Simulation summary

DFT (PBE) gives rutile iridium oxide a cell parameter a of 4.541 Å and a lattice parameter c of 3.189 Å. When it is measured, a = 4.49, c = 3.14 Å (rutile).

DFT (PBE) predicts that the (11-20) surface of ZrNbN2 [P-6m2] (7.7 Å film) has a WF of 3.8 eV.